DFT results

The 193Ir Mössbauer parameters of Ti-Ru-Ir compound Ti$_6$Ru$_5$Ir (No. 71) was studied in r2SCAN, where its ΔE$_Q$(Ir) equals 0.60 mm/s, its V$_{zz}$(Ir) equals 3.85 ×10²¹ V/m² and its (V$_{xx}$ − V$_{yy}$)/V$_{zz}$ at the Ir site equals 0.14.
The 197Au Mössbauer parameters of Mg-Pd-Au compound Mg$_2$Pd$_2$Au (No. 12) was studied in r2SCAN, where its ΔE$_Q$(Au) equals 1.79 mm/s, its V$_{zz}$(Au) equals 15.7 ×10²¹ V/m² and its (V$_{xx}$ − V$_{yy}$)/V$_{zz}$ at the Au site equals 0.69.
Within r2SCAN, the 193Ir Mössbauer spectrum of V2IrC (R-3m) is found to have a ΔE$_Q$(Ir) of -2.03 mm/s, a V$_{zz}$(Ir) of -13.2 ×10²¹ V/m² and a (V$_{xx}$ − V$_{yy}$)/V$_{zz}$ at the Ir site of 0.00.
Within r2SCAN, the 197Au Mössbauer parameters of Mg-Ag-Au compound Mg$_5$AgAu$_2$ (No. 55) is found to have a ΔE$_Q$(Au) of -0.51 mm/s, a V$_{zz}$(Au) of -4.44 ×10²¹ V/m² and a (V$_{xx}$ − V$_{yy}$)/V$_{zz}$ at the Au site of 0.69.